DFT results

La1 O7 Y1 Zr2 [Imma, orthorhombic] by DFT (PBE) (remark: doubtful: the cell and its end members may not have kept one structure) → energy of mixing from La2Zr2O7 and Y2Zr2O7 in the Fd-3m structure 3.308 meV/atom